Compound	Symmetry	Case	Functional	Result
C7H6AuCl3N2	Cc, monoclinic	-	r2SCAN+rVV10	mean Bader charge on gold atoms 0.87 e; mean Bader charge on carbon atoms 0.19 e; mean Bader charge on nitrogen atoms -1.21 e; mean Bader charge on hydrogen atoms 0.24 e; mean Bader charge on chlorine atoms -0.41 e
ZnIn2Ga9	P4/mmm, tetragonal	-	r2SCAN	D(EF) 0.39 per eV per atom
Au5Sb	C2/m, monoclinic	-	r2SCAN	gold 5d occupation number per atom 9.7; gold 5d band centre (filled states only, Fermi level at zero) -4.39 eV; antimony 5s occupation number per atom 1.9; antimony 5s band centre (filled states only, Fermi level at zero) -9.29 eV; antimony 5p occupation number per atom 3.4; antimony 5p band centre (filled states only, Fermi level at zero) -4.29 eV
Cs3AuPb4	Pmmn, orthorhombic	-	r2SCAN	volume per atom 45.7 Å3/atom
V4MoMn5	P4/mmm, tetragonal	-	r2SCAN	heat of formation -0.13 eV atom⁻¹
GdDyCCl2	P3m1, trigonal	-	r2SCAN+rVV10	heat of formation -1.82 eV atom⁻¹
WFe2B4	Immm, orthorhombic	-	r2SCAN	mean Bader charge on tungsten atoms 1.21 e; mean Bader charge on iron atoms 0.52 e; mean Bader charge on boron atoms -0.56 e
HfVMn	Imma, orthorhombic	-	r2SCAN	heat of formation -0.19 eV atom⁻¹
La6NbO12	R-3, rhombohedral	-	r2SCAN	Curie temperature (Tc) 80 K; TMF 116 K; Curie–Weiss temperature 116 K; spin-wave bandwidth 726 meV
ScTi4S8	R-3m, rhombohedral	-	r2SCAN	scandium 3d occupation number per atom 1.8; titanium 3d occupation number per atom 2.7; titanium 3d band centre (filled states only, Fermi level at zero) -3.47 eV; sulfur 3p occupation number per atom 4.6; sulfur 3p band centre (filled states only, Fermi level at zero) -4.00 eV
PaIrS4	Cccm	193Ir Mössbauer spectrum	r2SCAN	Ir isomer shift relative to Ir metal -1.03 mm/s
LaSi2P6	Cmc2_1, orthorhombic	-	r2SCAN shifted to the HSE06 gap	calculated onset energy in excess of the band gap Eg 0.10 eV; direct optical absorption onset E_onset at 10 μm⁻¹ 2.44 eV; absorption coefficient at 589 nm from direct transitions 3.9 per μm; ideal PCE at 0.5 μm absorber thickness (direct transitions only) 26.1 %
Ti6Mo5Ni	Cmmm, orthorhombic	-	r2SCAN	R at λ = 450 nm 55 %; R at λ = 550 nm 54 %; R at λ = 633 nm 59 %; R at λ = 650 nm 61 %
K2AgAsCl6	R-3	-	r2SCAN + SOC	spin splitting of the valence band 0.00 meV; valence-band spin-splitting strength αv 0.00 eV Å; spin splitting ΔCB 0.00 meV; conduction-band spin-splitting coefficient α 0.00 eV Å
ZrPdCuSi2	I-4m2, tetragonal	-	r2SCAN	single-crystal elastic constant C11 236 GPa; single-crystal elastic constant C12 118 GPa; single-crystal elastic constant C13 129 GPa; single-crystal elastic constant C33 279 GPa; single-crystal elastic constant C44 90.4 GPa; single-crystal elastic constant C66 94.2 GPa
ZnIn3	R-3m	-	r2SCAN	optical dielectric constant (real part, 633 nm) -29; optical dielectric constant (imaginary part, 633 nm) 33
La2MnGe3	Pmm2, orthorhombic	-	r2SCAN	volume per atom 23.7 Å3/atom
Y2Rh5CuSi2	P4/mbm, tetragonal	-	r2SCAN	interband imaginary permittivity ε″ at 3 eV 12; interband imaginary permittivity ε″ at 5 eV 9.0
CrTa2Se2S4	R3m	-	r2SCAN+rVV10	volume per atom 19.9 Å3/atom
CaAg4F7	P-1, triclinic	-	r2SCAN	silver 4d occupation number per atom 9.8; silver 4d band centre (filled states only, Fermi level at zero) -1.90 eV; fluorine 2p occupation number per atom 5.7; fluorine 2p band centre (filled states only, Fermi level at zero) -3.81 eV
C4H16Cl2CuN4O8	P-1, triclinic	-	r2SCAN+U+rVV10	heat of formation -0.28 eV atom⁻¹
Ta4CoCu	P4/mcc, tetragonal	-	r2SCAN	interband imaginary permittivity ε″ at 3 eV 16; interband imaginary permittivity ε″ at 5 eV 13
Zr4FeRh	I422	-	r2SCAN	Rh-site Vzz -7.19 ×10²¹ V/m²; ηQ(Rh) 0.00
U2CmO6	Cc	-	r2SCAN+U	total moment μ_tot 10 μB per formula unit; magnetization 0.95 T